YIn2GaN4 (P-42m); TM; electron effective mass: 0.14 m_e
SnPb3 (P-4m2); revTPSS; average volume per atom: 40.0 Å^3/atom
TiWC (P31m); optPBE-vdW; calculated bandgap energy: 0.00 eV
BaFe2Sb2 (I4/mmm); r²SCAN (remark: not the ground state; doubtful: it relaxed to a cell whose proportions differ from the given one's by over 8%); lowest ω_opt(Γ) (< 0 if imaginary): -47.35 1/cm
RbMgAsBrCl5 (P1); r2SCAN+SOC; RbMgAsCl6–RbMgAsBr6 mixing energy (P312 endmembers as reference): -1.098 meV per atom
BaSr2Ga3Sn3H3 (R3); GGA-PBEsol; elastic Debye temperature θD: 286.5 K
TiCo2Si (Fm-3m); SCAN; calculated bandgap energy: 0.00 eV
Ba2Sr2Ag (P4/mmm); rMS-RPBEl; enthalpy of formation: -0.10 eV per atom